DFT results

crystal & space group & method & states at the Fermi level [per eV per atom] \\
\hline
SnVSb & Fmmm & r²SCAN & 0.34 \\
Cu$_{3}$Pt$_{12}$Fe & P4/mmm & r²SCAN & 0.87 \\
Mg2Ga3Al3 & Pmmm & r²SCAN & 0.34 \\
NiFeYSi$_{2}$ & I$\bar{4}$m2 & r²SCAN & 0.55 \\
Zn$_{11}$CaSi & C2/m & r²SCAN & 0.21 \\
Cd$_{2}$Ag$_{4}$Ac & I4/mmm & r²SCAN & 0.47 \\
Y4Sb2AsTe & P2/m & r²SCAN+rVV10 & 0.23 \\
SrZr3N4 & R-3m & r²SCAN & 0.21 \\
In$_{3}$RuY & Pm$\bar{3}$m & r²SCAN & 0.30 \\
Fe$_{5}$Ta & F$\bar{4}$3m & r²SCAN & 0.58 \\
Cu$_{2}$NiLa & P$\bar{1}$ & r²SCAN & 0.52 \\
ordered HfGe$_{0.5}$Si$_{0.5}$ & P2$_{1}$/m & r²SCAN & 0.18 \\
K6ZnP5 & Pmmn & r²SCAN+rVV10 & 0.13 \\
Ba2MoN3 & Cmce & r²SCAN & 0.37 \\
AuSr$_{2}$Ge & P2$_{1}$/m & r²SCAN & 0.54 \\
Bi$_{3}$Rh$_{4}$MgSr$_{2}$ & P$\bar{4}$m2 & r²SCAN & 0.61 \\
AlPt$_{6}$Ba$_{2}$P & R$\bar{3}$m & r²SCAN & 0.31 \\
In$_{6}$ZrY$_{5}$ & C2/m & r²SCAN & 0.51 \\
Pt$_{2}$Co$_{3}$Nb$_{2}$ & C2/m & r²SCAN & 0.65 \\
In$_{2}$RuLaBa & P4/mmm & r²SCAN & 0.76 \\
Au$_{2}$Sr$_{6}$P & Pnnm & r²SCAN & 0.60 \\
Zn$_{3}$PdSr$_{2}$ & Pmm2 & r²SCAN & 0.56 \\
Fe$_{3}$Zr$_{2}$Si$_{4}$ & Cmce & r²SCAN & 0.42 \\
Pd$_{5}$SrSb$_{3}$ & Cmcm & r²SCAN & 0.40 \\